Calculated properties

crystal; method; remark; index of refraction at 1550 nm
amorphous Sb40As7Se53; r2SCAN with HSE06's shift; a learned potential made the glass; 3.515
amorphous Ge₂₂S₃₁Sb₃₆Se₁₁; r2SCAN with HSE06's shift; a learned potential made the glass; 3.878
amorphous Ga₂₄Ge₃₄Se₂₂Te₂₀; r2SCAN with HSE06's shift; a learned potential made the glass; 3.871
amorphous As₂₂Ge₂₈Sb₅Te₄₅; r2SCAN with HSE06's shift; a learned potential made the glass; 4.385
amorphous Sb28Te44Se28; r2SCAN with HSE06's shift; a learned potential made the glass; 4.662
amorphous Sb28Ge20S47Te5; r2SCAN with HSE06's shift; a learned potential made the glass; 3.190
amorphous As₃₁Se₆₉; r2SCAN with HSE06's shift; a learned potential made the glass; 2.814
amorphous As20S40Se40; r2SCAN with HSE06's shift; a learned potential made the glass; 2.510
amorphous Sb46Ge10Se44; r2SCAN with HSE06's shift; a learned potential made the glass; 4.211
amorphous Ge11Si6Se44Te39; r2SCAN with HSE06's shift; a learned potential made the glass; 3.137
amorphous Se₀.₈As₀.₂; r2SCAN with HSE06's shift; a learned potential made the glass; 2.728
amorphous Ge₁₇S₃₉Sb₄₄; r2SCAN with HSE06's shift; a learned potential made the glass; 4.039